Within optB88-vdW//rev-vdW-DF2, the reaction Ru(EtCp)(dmpd)(g) + 7 N2H4(g) → Ru(s) + 14 HCN(g) + 17 H2(g) (dmpd: 2,4-dimethylpentadienyl) (remark: this method missed its lab check, putting depositions too far uphill) is found to have a ΔE_rxn (electronic) of 16.09 eV, a free energy change of the reaction at 200 °C, 1 bar of each gas of -3.97 eV, a free energy change of the reaction at 300 °C, 1 bar of each gas of -7.19 eV and a free energy change of the reaction at 400 °C, 1 bar of each gas of -10.45 eV.

the reaction MoCl5(g) + 5/2 HCOOH(g) → Mo(s) + 5/2 CO2(g) + 5 HCl(g) was studied in RPBE//rev-vdW-DF2 (remark: this method missed its lab check, putting depositions too far uphill), where its ΔE_rxn (electronic) equals 0.20 eV, its free energy change of the reaction at 200 °C, 1 bar of each gas equals -2.59 eV, its free energy change of the reaction at 300 °C, 1 bar of each gas equals -3.08 eV and its free energy change of the reaction at 400 °C, 1 bar of each gas equals -3.57 eV.